formula	theory	remark	nearest-neighbor Rh distance at the step foot [Å]	QTAIM charge at the foot of the step [e]	Hirshfeld spin moment, absolute value, at the step's foot [μ_B]
Rh/Rh(111), single adatom at a B-type step with alternating Rh and Co edge atoms	DFT (PBEsol)	the added element's arrangement is assumed	2.50	-0.07	0.40